First-principles data

r²SCAN+rVV10 predicts that H₂O on a (2×2)-O overlayer at hcp hollows on Ru(0001), θ_O = 1/4 ML (molecularly adsorbed at 0.99 per nm²) has a q_ads (Bader, net) of 0.08 e and a ΔΦ_ads of -0.55 eV. HSE06-D3(BJ)//r²SCAN+rVV10 gives the etch step (*Si)3Si• + CHF3(g) → (*Si)3SiF + CHF2(g) (the dangling bond taking F from CHF3) on Si(111) with one F on each top Si atom (1.15 nm² supercell) (remark: not checked against measurements) an adsorption energy before reaction (negative if bound) of -0.17 eV, a reaction energy at infinite separation of both reactants and products of -0.12 eV, a ΔE_rxn (separated reactants → adsorbed products, before desorption) of -0.23 eV and a desorption energy of the product molecule of 0.11 eV.